Computed values

Within r2SCAN, a Zn atom (bonded to 5 O; 3.68 Å from the defect) at interstitial H (charge -1; as H on metal; nearest metals Zn at 1.7 Å, Zn at 1.8 Å, In at 2.2 Å, Zn at 2.5 Å and In at 3.2 Å) in amorphous InGaZnO4 (remark: not checked against measurements; a learned potential made the glass; usually not the lowest form at this charge; without the cell's charged background, about 0.2 eV higher per unit of positive charge; with the core hole its sign may differ) is found to have a Zn 1s binding energy shift in the initial-state approximation, relative to the Zn mean in the pristine film of -0.50 eV and a Zn 1s binding energy shift without final-state effects, relative to the same atom in the absence of the defect of -0.02 eV.